First-principles data

PBEsol gives Hf₂ZrTa₃Cr₆ [Cmmm] a formation energy of 0.1 eV per atom.
HSE06 predicts that Pd₃PtAg₂S₆ [P3̄m1] has a formation energy of -0.4 eV per atom.
r²SCAN+D3(BJ) predicts that MgZnGe2O6 [C2/c] (remark: doubtful: it includes the strain energy of another functional's geometry) has a formation energy of -2.1 eV per atom.
N12 predicts that Ga₃BP₃Sb [P3m1] has a formation energy of 0.0 eV per atom.
SevenNet-l3i5 (machine-learned potential) gives Tl₃IBr₂ [Immm] a formation energy of -0.9 eV per atom.
r2SCAN gives Pb₃ZnTe₄ [C2/m] a formation energy of -0.4 eV per atom.
WC predicts that Ti6ZnSi [P-6m2] (remark: doubtful: it includes the strain energy of another functional's geometry) has a formation energy of -0.3 eV per atom.
r²SCAN+D3(BJ) gives WTi₂S₂Se₄ [Cm] a formation energy of -1.0 eV per atom.
LDA predicts that Pb₃Nb₂O₈ [R3̄m] (remark: doubtful: it includes the strain energy of another functional's geometry) has a formation energy of -2.2 eV per atom.
HSE06 predicts that Ta₂TiMo₃ [P4/mmm] (remark: doubtful: it includes the strain energy of another functional's geometry) has a formation energy of -0.1 eV per atom.
LDA predicts that TiTaMo₂ [F4̄3m] has a formation energy of -0.1 eV per atom.
r2SCAN gives ScTiAg8 [P4/m] a formation energy of -0.1 eV per atom.